Computed values

adsorbed CHF3 on amorphous InGaZnO4 at an OH coverage of 6.9 groups per nm² (molecular adsorption, coverage 0.86 nm⁻²) was studied in r2SCAN+rVV10 (remark: not checked against measurements; one small patch, and a learned potential made the glass; the surface is metastable, as it has a lower form), where its adsorption energy (negative if bound) equals -0.51 eV.
Within optB88-vdW//r2SCAN+rVV10, the reaction N-H* + MoO2Cl2 → N-MoO2Cl* + HCl at a full inhibitor layer of butyltrihydroxysilane (bound by Si(nBu)(OH)3 + NH2* → SiC4H11O3* + NH3; 3.4 per nm²), less one molecule per cell, on a-Si3N4 slab terminated by NH2 (4.3 nm⁻²) and NH (4.3 nm⁻²) (1.16 nm² surface unit cell) (remark: not checked against measurements; an unconfirmed saddle; its edge-sharing tetrahedra may be unusually reactive; one patch of a glass that a learned potential made; the reference layer relaxed to a lower form; the slab has a lower form) is found to have a transition-state energy (relative to the separated reactants) of -1.02 eV and an activation barrier (from the adsorbed state) of 0.33 eV.
the reaction IrCp(CO)2(g) + 1/4 CH3OH(g) → Ir(s) + CpH(g) + 9/4 CO(g) was studied in CCSD(T) with measured sublimation enthalpies, where its reaction enthalpy at 298 K equals 1.19 eV.
Within RPBE, the Σ27 (115)[1-10] symmetric tilt grain boundary in L12 Al3Sc (remark: not checked against measurements) is found to have a grain boundary energy of 0.797 J/m².
An ordered monolayer of the phosphonic acid C8H19O3P (R-PO(OH)2 → RPO3* + H2, R = octyl) on adsorbate-free Au(111) surface (3.43 molecules per square nanometre, with 1 in the computational cell) was studied in optB88-vdW on rev-vdW-DF2 geometries (remark: not checked against measurements; without the herringbone reconstruction), where its reaction energy per molecule (from the uncoated surface and the gas, negative if favourable) equals 0.34 eV.
Within rev-vdW-DF2, CH3CH(CH3)OH(ads) → CH3CH(CH3)O(ads) + H(ads) on TiN(100) with mixed N/Ti termination is found to have a O-H distance in the transition state (breaking bond) of 1.30 Å, a magnitude of the transition state's imaginary frequency (rigid slab) of 995 cm-1, a net Bader charge on the adsorbate in the transition state of -0.17 e and a zero-point correction to the forward barrier of -0.16 eV.
The etch step (*O)3Si(OH) + HF(g) + H2O(g) → (*O)3SiF + H2O(g) + H2O(g) (HF replacing OH, with H2O as the proton's relay) on amorphous SiO2 with 4.1 OH per nm² (at a site where one Si atom starts bonded to O at 1.59, O at 1.61, O at 1.64, O at 1.65 Å, 1.45 nm² cell) was studied in RPBE//r2SCAN+rVV10 (remark: not checked against measurements; one patch of a glass that a learned potential made; one site of one small amorphous model; the surface is metastable, as it has a lower form), where its co-adsorption energy of both molecules before reaction (negative if bound) equals -0.77 eV, its reaction energy (from the separated reactants to the separated products) equals -0.33 eV, its reaction energy (from the separated reactants to the adsorbed products, before desorption) equals 0.01 eV and its desorption energy of both gaseous products equals -0.34 eV.
Within r2SCAN-D4//PBE0-D3(BJ), the gas-phase reaction ZrCp2(OiPr)2 → ZrCp2(OH)(OiPr) + propene (remark: not checked against measurements) is found to have a reaction enthalpy at 298 K of 75.9 kJ/mol.
Within PBEsol, a substitutional niobium atom in c-Si (charge state +1, Nb relaxed off-center) (remark: from a small supercell, whose images affect the defect strongly) is found to have a distance from Nb to Si (the 3 nearest Si among the neighbors of Nb and of its starting site) of 2.45 Å, a stretching force constant between Nb and Si (the 3 nearest Si among the neighbors of Nb and of its starting site) of 9.8 eV/Å², a distance from Nb to Si (the 4th nearest Si among the neighbors of Nb and of its starting site) of 2.76 Å, a stretching force constant between Nb and Si (the 4th nearest Si among the neighbors of Nb and of its starting site) of 2.6 eV/Å², a distance from Nb to Si (the 5th to 7th nearest Si among the neighbors of Nb and of its starting site) of 3.05 Å and a stretching force constant between Nb and Si (the 5th to 7th nearest Si among the neighbors of Nb and of its starting site) of 0.8 eV/Å².
A freestanding 1.27 nm thick membrane with (10-10) surface orientation, made of TaN in P-6m2 (asymmetric slab of 10 atomic layers, Ta-terminated top surface) was studied in r²SCAN, where its relaxed interlayer spacing (layers 1 and 2 from the top) equals 0.853 Å, its relaxed interlayer spacing (layers 2 and 3 from the top) equals 1.683 Å and its relaxed interlayer spacing (layers 3 and 4 from the top) equals 0.855 Å.
Within RPBE//rev-vdW-DF2, MoOI2 adsorbed on the Mo(110) surface precovered with 14.3 × 10^14 Si atoms/cm² (1.12 nm² surface supercell) (remark: the same calculation in rev-vdW-DF2 missed its lab check on clean surfaces; the surface itself rearranges) is found to have an adsorption energy (negative if bound) of -1.76 eV.
A complex of an arsenic atom occupying a silicon lattice site and a vacant carbon site in 4H-SiC (4H polytype, charge 0, spin 1/2, on the hexagonal site of Si and the quasi-cubic site of C, about Cs symmetry, nucleus: Si with 4 C at 1.88 to 1.89 Å, 3.05 Å from the atom with the most spin) was studied in r2SCAN on HSE06 geometries, where its net spin on the atom (in its Voronoi cell) equals 0.017 electrons.